Simulation summary

G₀W₀@r2SCAN run on spinel Zr₂CuS₄ finished: G0W0 electron lifetime at 2 eV = 1.8 fs, inelastic mean free path of electrons at 2 eV from one-shot GW = 0.5 nm, inelastic mean free path of electrons at 5 eV from one-shot GW = 0.85 nm, G0W0 quasiparticle lifetime of holes 2 eV below the Fermi level = 11.7 fs, G0W0 hole inelastic mean free path at 2 eV = 1.6 nm
G₀W₀@r2SCAN run on L12 FePd3 (Pm-3m), start: r²SCAN finished: G0W0 electron lifetime at 2 eV = 3.0 fs, inelastic mean free path of electrons at 2 eV from one-shot GW = 2.9 nm, G0W0 quasiparticle lifetime of holes 2 eV below the Fermi level = 4.0 fs, G0W0 hole inelastic mean free path at 2 eV = 1.1 nm, inelastic mean free path of electrons at 5 eV from one-shot GW = 1.7 nm, single-shot GW IMFP of majority-spin electrons divided by that of minority-spin electrons at 2 eV = 7.6
G₀W₀@r2SCAN run on Pd₂Zr₄N (Fd3̄m, #227) finished: G0W0 electron lifetime at 2 eV = 4.3 fs, inelastic mean free path of electrons at 2 eV from one-shot GW = 1.2 nm, inelastic mean free path of electrons at 5 eV from one-shot GW = 0.3 nm, G0W0 quasiparticle lifetime of holes 2 eV below the Fermi level = 3.7 fs, G0W0 hole inelastic mean free path at 2 eV = 0.8 nm
G₀W₀@r2SCAN run on CuNiZr₂ (P2₁/m, #11) finished: G0W0 electron lifetime at 2 eV = 4.1 fs, inelastic mean free path of electrons at 2 eV from one-shot GW = 1.3 nm, inelastic mean free path of electrons at 5 eV from one-shot GW = 0.4 nm, G0W0 quasiparticle lifetime of holes 2 eV below the Fermi level = 7.5 fs, G0W0 hole inelastic mean free path at 2 eV = 0.9 nm
G₀W₀@r2SCAN run on CaYZn4 (Immm) finished: G0W0 electron lifetime at 2 eV = 4.6 fs, inelastic mean free path of electrons at 2 eV from one-shot GW = 2.4 nm, inelastic mean free path of electrons at 5 eV from one-shot GW = 0.8 nm, G0W0 quasiparticle lifetime of holes 2 eV below the Fermi level = 2.6 fs, G0W0 hole inelastic mean free path at 2 eV = 2.1 nm
G₀W₀@r2SCAN run on InTa2Se4 (Imm2) finished: G0W0 electron lifetime at 2 eV = 9.6 fs, inelastic mean free path of electrons at 2 eV from one-shot GW = 3.2 nm, inelastic mean free path of electrons at 5 eV from one-shot GW = 0.8 nm, G0W0 quasiparticle lifetime of holes 2 eV below the Fermi level = 6.5 fs, G0W0 hole inelastic mean free path at 2 eV = 1.94 nm
G₀W₀@r2SCAN run on CsCl-type RhMg finished: G0W0 electron lifetime at 2 eV = 5.9 fs, inelastic mean free path of electrons at 2 eV from one-shot GW = 4.4 nm, inelastic mean free path of electrons at 5 eV from one-shot GW = 1.6 nm, G0W0 quasiparticle lifetime of holes 2 eV below the Fermi level = 2.1 fs, G0W0 hole inelastic mean free path at 2 eV = 0.7 nm
G₀W₀@r2SCAN run on HgCa₃ (Pnma, #62) finished: G0W0 electron lifetime at 2 eV = 3.4 fs, inelastic mean free path of electrons at 2 eV from one-shot GW = 0.5 nm, inelastic mean free path of electrons at 5 eV from one-shot GW = 0.1 nm, G0W0 quasiparticle lifetime of holes 2 eV below the Fermi level = 1.7 fs, G0W0 hole inelastic mean free path at 2 eV = 0.5 nm
G₀W₀@r2SCAN run on thiospinel Ti₂CuS₄ finished: G0W0 electron lifetime at 2 eV = 2.0 fs, inelastic mean free path of electrons at 2 eV from one-shot GW = 0.4 nm, inelastic mean free path of electrons at 5 eV from one-shot GW = 1.45 nm, G0W0 quasiparticle lifetime of holes 2 eV below the Fermi level = 7.0 fs, G0W0 hole inelastic mean free path at 2 eV = 1.1 nm
G₀W₀@r2SCAN run on Mg2Ir2Ge (Immm) finished: G0W0 electron lifetime at 2 eV = 6.4 fs, inelastic mean free path of electrons at 2 eV from one-shot GW = 4.9 nm, inelastic mean free path of electrons at 5 eV from one-shot GW = 1.9 nm, G0W0 quasiparticle lifetime of holes 2 eV below the Fermi level = 6.3 fs, G0W0 hole inelastic mean free path at 2 eV = 2.0 nm
G₀W₀@r2SCAN run on Ni₃Y₄Li (I4/mmm, #139) finished: G0W0 electron lifetime at 2 eV = 5.1 fs, inelastic mean free path of electrons at 2 eV from one-shot GW = 1.5 nm, inelastic mean free path of electrons at 5 eV from one-shot GW = 0.6 nm, G0W0 quasiparticle lifetime of holes 2 eV below the Fermi level = 4.7 fs, G0W0 hole inelastic mean free path at 2 eV = 0.4 nm
G₀W₀@r2SCAN run on Ga₃Zr₂ (Fdd2, #43) finished: G0W0 electron lifetime at 2 eV = 8.9 fs, inelastic mean free path of electrons at 2 eV from one-shot GW = 2.8 nm, inelastic mean free path of electrons at 5 eV from one-shot GW = 0.48 nm, G0W0 quasiparticle lifetime of holes 2 eV below the Fermi level = 5.5 fs, G0W0 hole inelastic mean free path at 2 eV = 1.5 nm
G₀W₀@r2SCAN run on InPd₄Ge (Pnma, #62) finished: G0W0 electron lifetime at 2 eV = 14.5 fs, inelastic mean free path of electrons at 2 eV from one-shot GW = 7.7 nm, inelastic mean free path of electrons at 5 eV from one-shot GW = 2.13 nm, G0W0 quasiparticle lifetime of holes 2 eV below the Fermi level = 10.6 fs, G0W0 hole inelastic mean free path at 2 eV = 0.9 nm
G₀W₀@r2SCAN run on Al₃Ir (P6₃/mmc, #194) finished: G0W0 electron lifetime at 2 eV = 7.1 fs, inelastic mean free path of electrons at 2 eV from one-shot GW = 4.7 nm, inelastic mean free path of electrons at 5 eV from one-shot GW = 2.1 nm, G0W0 quasiparticle lifetime of holes 2 eV below the Fermi level = 12.4 fs, G0W0 hole inelastic mean free path at 2 eV = 7.0 nm
G₀W₀@r2SCAN run on Sn₄Ni₃ (C2/m, #12) finished: G0W0 electron lifetime at 2 eV = 10.2 fs, inelastic mean free path of electrons at 2 eV from one-shot GW = 9.6 nm, inelastic mean free path of electrons at 5 eV from one-shot GW = 2.8 nm, G0W0 quasiparticle lifetime of holes 2 eV below the Fermi level = 5.5 fs, G0W0 hole inelastic mean free path at 2 eV = 0.5 nm
G₀W₀@r2SCAN run on Sn₂CuSr (Cmcm, #63) finished: G0W0 electron lifetime at 2 eV = 10.6 fs, inelastic mean free path of electrons at 2 eV from one-shot GW = 6.8 nm, inelastic mean free path of electrons at 5 eV from one-shot GW = 1.5 nm, G0W0 quasiparticle lifetime of holes 2 eV below the Fermi level = 6.0 fs, G0W0 hole inelastic mean free path at 2 eV = 2.8 nm
G₀W₀@r2SCAN run on NiRhSn4 (I422) finished: G0W0 electron lifetime at 2 eV = 10.1 fs, inelastic mean free path of electrons at 2 eV from one-shot GW = 8.7 nm, inelastic mean free path of electrons at 5 eV from one-shot GW = 2.2 nm, G0W0 quasiparticle lifetime of holes 2 eV below the Fermi level = 6.6 fs, G0W0 hole inelastic mean free path at 2 eV = 1.1 nm
G₀W₀@r2SCAN run on hexagonal NbSi₂ finished: G0W0 electron lifetime at 2 eV = 14.5 fs, inelastic mean free path of electrons at 2 eV from one-shot GW = 4.1 nm, inelastic mean free path of electrons at 5 eV from one-shot GW = 1.1 nm, G0W0 quasiparticle lifetime of holes 2 eV below the Fermi level = 12.1 fs, G0W0 hole inelastic mean free path at 2 eV = 2.81 nm
G₀W₀@r2SCAN run on ReTi₃ (Fm3̄m, #225) finished: G0W0 electron lifetime at 2 eV = 6.03 fs, inelastic mean free path of electrons at 2 eV from one-shot GW = 2.8 nm, inelastic mean free path of electrons at 5 eV from one-shot GW = 0.6 nm, G0W0 quasiparticle lifetime of holes 2 eV below the Fermi level = 4.0 fs, G0W0 hole inelastic mean free path at 2 eV = 1.0 nm
G₀W₀@r2SCAN run on In₃Pt₂ (P3̄m1, #164) finished: G0W0 electron lifetime at 2 eV = 16.9 fs, inelastic mean free path of electrons at 2 eV from one-shot GW = 13.6 nm, inelastic mean free path of electrons at 5 eV from one-shot GW = 3.5 nm, G0W0 quasiparticle lifetime of holes 2 eV below the Fermi level = 15.5 fs, G0W0 hole inelastic mean free path at 2 eV = 8.6 nm
G₀W₀@r2SCAN run on InHgBa (Imm2, #44) finished: G0W0 electron lifetime at 2 eV = 5.8 fs, inelastic mean free path of electrons at 2 eV from one-shot GW = 2.22 nm, inelastic mean free path of electrons at 5 eV from one-shot GW = 0.8 nm, G0W0 quasiparticle lifetime of holes 2 eV below the Fermi level = 3.1 fs, G0W0 hole inelastic mean free path at 2 eV = 1.9 nm
G₀W₀@r2SCAN run on Bi₂Sr (P2₁/m, #11) finished: G0W0 electron lifetime at 2 eV = 7.4 fs, inelastic mean free path of electrons at 2 eV from one-shot GW = 4.8 nm, inelastic mean free path of electrons at 5 eV from one-shot GW = 1.2 nm, G0W0 quasiparticle lifetime of holes 2 eV below the Fermi level = 7.4 fs, G0W0 hole inelastic mean free path at 2 eV = 3.4 nm
G₀W₀@r2SCAN run on Al₂CaGe₂ (P3̄m1, #164) finished: G0W0 electron lifetime at 2 eV = 15.7 fs, inelastic mean free path of electrons at 2 eV from one-shot GW = 10.4 nm, inelastic mean free path of electrons at 5 eV from one-shot GW = 2.2 nm, G0W0 quasiparticle lifetime of holes 2 eV below the Fermi level = 12.0 fs, G0W0 hole inelastic mean free path at 2 eV = 6.8 nm
G₀W₀@r2SCAN run on Hf4ZrN4 (I4/m) finished: G0W0 electron lifetime at 2 eV = 7.2 fs, inelastic mean free path of electrons at 2 eV from one-shot GW = 4.0 nm, inelastic mean free path of electrons at 5 eV from one-shot GW = 0.6 nm, G0W0 quasiparticle lifetime of holes 2 eV below the Fermi level = 5.4 fs, G0W0 hole inelastic mean free path at 2 eV = 2.5 nm
G₀W₀@r2SCAN run on Ni6ZnSb (Fm-3m) finished: G0W0 electron lifetime at 2 eV = 6.2 fs, inelastic mean free path of electrons at 2 eV from one-shot GW = 5.0 nm, inelastic mean free path of electrons at 5 eV from one-shot GW = 1.8 nm, G0W0 quasiparticle lifetime of holes 2 eV below the Fermi level = 2.0 fs, G0W0 hole inelastic mean free path at 2 eV = 0.3 nm
G₀W₀@r2SCAN run on BaRu4Sb12 (Im-3) finished: G0W0 electron lifetime at 2 eV = 14.8 fs, inelastic mean free path of electrons at 2 eV from one-shot GW = 3.6 nm, inelastic mean free path of electrons at 5 eV from one-shot GW = 1.9 nm, G0W0 quasiparticle lifetime of holes 2 eV below the Fermi level = 4.1 fs, G0W0 hole inelastic mean free path at 2 eV = 1.3 nm
G₀W₀@r2SCAN run on Ti₄MgC₃ (R3̄m, #166) finished: G0W0 electron lifetime at 2 eV = 6.0 fs, inelastic mean free path of electrons at 2 eV from one-shot GW = 1.3 nm, inelastic mean free path of electrons at 5 eV from one-shot GW = 0.4 nm, G0W0 quasiparticle lifetime of holes 2 eV below the Fermi level = 7.7 fs, G0W0 hole inelastic mean free path at 2 eV = 2.8 nm
G₀W₀@r2SCAN run on Na2Ba3 (I4/mmm) finished: G0W0 electron lifetime at 2 eV = 2.4 fs, inelastic mean free path of electrons at 2 eV from one-shot GW = 0.5 nm, inelastic mean free path of electrons at 5 eV from one-shot GW = 0.2 nm, G0W0 quasiparticle lifetime of holes 2 eV below the Fermi level = 1.1 fs, G0W0 hole inelastic mean free path at 2 eV = 0.6 nm
G₀W₀@r2SCAN run on Ti₄N (C2/m, #12), start: r²SCAN finished: G0W0 electron lifetime at 2 eV = 4.1 fs, inelastic mean free path of electrons at 2 eV from one-shot GW = 1.2 nm, G0W0 quasiparticle lifetime of holes 2 eV below the Fermi level = 2.3 fs, G0W0 hole inelastic mean free path at 2 eV = 0.63 nm, inelastic mean free path of electrons at 5 eV from one-shot GW = 0.3 nm
G₀W₀@r2SCAN run on ZnAuPt₂ (P4/mmm, #123) finished: G0W0 electron lifetime at 2 eV = 11.1 fs, inelastic mean free path of electrons at 2 eV from one-shot GW = 12.2 nm, inelastic mean free path of electrons at 5 eV from one-shot GW = 3.4 nm, G0W0 quasiparticle lifetime of holes 2 eV below the Fermi level = 4.3 fs, G0W0 hole inelastic mean free path at 2 eV = 1.5 nm
G₀W₀@r2SCAN run on ZnAuMg (Cmcm, #63) finished: G0W0 electron lifetime at 2 eV = 13.2 fs, inelastic mean free path of electrons at 2 eV from one-shot GW = 13.9 nm, inelastic mean free path of electrons at 5 eV from one-shot GW = 3.16 nm, G0W0 quasiparticle lifetime of holes 2 eV below the Fermi level = 6.9 fs, G0W0 hole inelastic mean free path at 2 eV = 7.6 nm
G₀W₀@r2SCAN run on CsNb2S4 (Pnnm) finished: G0W0 electron lifetime at 2 eV = 9.0 fs, inelastic mean free path of electrons at 2 eV from one-shot GW = 1.5 nm, inelastic mean free path of electrons at 5 eV from one-shot GW = 1.0 nm, G0W0 quasiparticle lifetime of holes 2 eV below the Fermi level = 6.3 fs, G0W0 hole inelastic mean free path at 2 eV = 1.4 nm